Formula; Space group; Case; Functional; Remark; Result; measured
SrNi2Ge; R-3m; -; rev-vdW-DF2; -; electronic DOS in a window of about ±0.4 eV centered on the Fermi energy 0.630 states/eV per atom; -
trigonal Sr2MnZnO2S2; P3m1, #156; -; PET-OMat-S (machine-learned potential); -; "elastic stiffness c44 29.84 GPa; polycrystalline Poisson's ratio ν (Hill average) 0.301; v_L (polycrystal) 4.916 km s⁻¹; polycrystalline transverse sound velocity 2.621 km s⁻¹; Debye temperature (elastic) 319.4 K"; -
C15 NbCo2; Fd-3m, #227; -; vdW-DF-cx; doubtful: it includes the strain energy of another functional's geometry; formation energy from the elements -0.2 eV/atom; formation enthalpy -13.7 kcal/mol (298 K)
tetragonal Co2ZrSi2; I4/mmm, #139; -; WC; -; electronic DOS in a window of about ±0.4 eV centered on the Fermi energy 0.592 states/eV per atom; -
tetragonal V5Pd; P4/mmm, #123; -; SCAN; doubtful: it includes the strain energy of another functional's geometry; formation energy from the elements -0.1 eV/atom; -
tetragonal ScPtPdZn; I-4m2, #119; -; DFT-LDA; doubtful: it includes the strain energy of another functional's geometry; formation energy from the elements -0.9 eV/atom; -
Ti2Fe2Ir2AlGa; P-4m2; 1 + 1 superlattice; PET-OMat-S (machine-learned potential); -; formation energy from the elements -0.7 eV/atom; -
Nb2CoIrSi2; P-4m2; 2 + 2 superlattice; r2SCAN meta-GGA; -; "polycrystalline shear modulus in the Voigt-Reuss-Hill approximation 101.6 GPa; E_VRH 262.6 GPa; polycrystalline Poisson's ratio ν (Hill average) 0.293; v_L (polycrystal) 6.373 km s⁻¹; polycrystalline transverse sound velocity 3.449 km s⁻¹; Debye temperature (elastic) 454.9 K"; -
monoclinic HfTiN; P2/m, #10; -; r2SCAN+SOC; doubtful: it includes the strain energy of another functional's geometry; formation energy from the elements -1.4 eV/atom; -
Hf2AuAl; I4/mmm; -; r2SCAN meta-GGA; -; electronic DOS in a window of about ±0.4 eV centered on the Fermi energy 0.775 states/eV per atom; -
Cu5Au5Sn2; P21; 2 + 2 superlattice; DFT (PBEsol); -; volume per atom 16 Å3/atom; -
V2Cr2GaSnC2; P-3m1; 2 + 2 superlattice; r2SCAN meta-GGA; -; net magnetic moment μ 0.6 μ_B/atom; -